When MgAlVS4 (Imma) is calculated with r2SCAN, the energy of formation is -1.3 eV per atom.

When Li2ZnAt4 (I-42m) is calculated with r2SCAN+rVV10, the electrons per atom (filled shells, Zn 3d) is 10, the band centre from the valence band top (filled shells, Zn 3d) is -6.23 eV, the electrons per atom (filled shells, At 6p) is 5.6 and the band centre from the valence band top (filled shells, At 6p) is -1.32 eV.

When C$_{10}$H$_{4}$ClNO$_{2}$S$_{2}$ (Pnma, no. 62) is calculated with r2SCAN+rVV10, the nearest neighbours (C–H) is 1.08 Å, the nearest neighbours (C–O) is 1.22 Å, the nearest neighbours (C–N) is 1.33 Å, the nearest neighbours (C–C) is 1.39 Å, the nearest neighbours (N–S) is 1.60 Å and the nearest neighbours (C–S) is 1.67 Å.

We ran r2SCAN on AlMn$_{2}$Y (Pmc2$_{1}$, no. 26) and found that its nearest neighbours (Mn–Mn) is 2.49 Å, its nearest neighbours (Mn–Al) is 2.64 Å and its nearest neighbours (Y–Mn) is 2.93 Å.

When NiMg$_{4}$Sb (Immm, no. 71) is calculated with r2SCAN, the interband ε2 (0.5 eV) is 31, the interband ε2 (0.75 eV) is 28, the interband ε2 (1 eV) is 29, the interband ε2 (1.25 eV) is 25, the interband ε2 (1.5 eV) is 28 and the interband ε2 (2 eV) is 26.

We ran r2SCAN+rVV10 on C$_{6}$H$_{9}$ClN$_{2}$O$_{6}$S (P2$_{1}$, no. 4) and found that its bulk modulus is 22 GPa.

We ran r2SCAN on V3Rh4Zn (Pmma) and found that its mean Bader charge (V) is 1.12 e, its mean Bader charge (Rh) is -0.90 e and its mean Bader charge (Zn) is 0.24 e.

When ZrCoAl (P-62m) is calculated with r2SCAN, the states at the Fermi level per eV per atom of its element (Zr 4d) is 0.62, the states at the Fermi level per eV per atom of its element (Co 3d) is 0.57 and the states at the Fermi level per eV per atom of its element (Al 3p) is 0.40.

When CuPt$_{3}$Co$_{2}$ (P4/mmm, no. 123) is calculated with r2SCAN, the resistivity times mean free path along worst axis is 12.0 ×10⁻¹⁶ Ω m² and the spin polarisation of current is 47 %.

When Pa$_{2}$BiRb$_{3}$O$_{9}$ (P$\bar{3}$m1, no. 164) is calculated with r2SCAN shifted to the HSE06 gap, the onset of direct absorption at 1 per μm is 3.34 eV, the calculated onset above band gap is 0.22 eV, the onset of direct absorption at 10 per μm is 3.40 eV, the direct absorption at 589 nm is 0.00 per μm and the efficiency of an ideal solar cell 0.5 μm thick by direct absorption is 1.9 %.

When In$_{2}$CoLa$_{6}$ (C2/m, no. 12) is calculated with r2SCAN, the electrons per atom (filled shells, La 5d) is 2.2, the band centre from the Fermi level (filled shells, La 5d) is -1.37 eV, the electrons per atom (filled shells, La 4f) is 0.2, the band centre from the Fermi level (filled shells, La 4f) is -1.22 eV, the electrons per atom (filled shells, Co 3d) is 7.8 and the band centre from the Fermi level (filled shells, Co 3d) is -2.44 eV.

When Be2SnGeP4 (I-4) is calculated with r2SCAN, the mean electron mass is 0.41 electron masses.

We ran r2SCAN on UBaLiN$_{3}$ (P2$_{1}$/m, no. 11) and found that its hole mass (at 9° from [101]) is 0.98 m_e, its hole mass (at 8° from [10−1]) is 3.0 m_e and its hole mass (along b) is 4.3 m_e.

When Ti2RuIn (P4/mmm) is calculated with r2SCAN, the wavelength (dip in reflectance) is 400 nm and the reflectance (dip in reflectance) is 49 %.

When NiAu$_{2}$(NH$_{3}$)$_{2}$(CN)$_{4}$ (C2/c, no. 15) is calculated with r2SCAN+rVV10, the nearest neighbours (N–H) is 1.02 Å, the nearest neighbours (C–N) is 1.16 Å, the nearest neighbours (Au–C) is 1.97 Å and the nearest neighbours (Ni–N) is 2.05 Å.

We ran r2SCAN on Rh$_{5}$Hf$_{2}$Sb (Pbam, no. 55) and found that its field gradient Vzz (Hf) is -7.67 ×10²¹ V/m², its field gradient's asymmetry (Hf) is 0.33, its quadrupole coupling size (Hf) is 625 MHz, its highest NQR line (Hf) is 133 MHz, its field gradient Vzz (Sb) is 11.1 ×10²¹ V/m² and its field gradient's asymmetry (Sb) is 0.37.